1. FrCs3Br4 (Cmmm), -1.5% biaxial strain in the (010) plane: DFT-r2SCAN longest distance from Fr to its first shell of neighbours 3.722 Å, strain normal to the (010) plane 0.374 %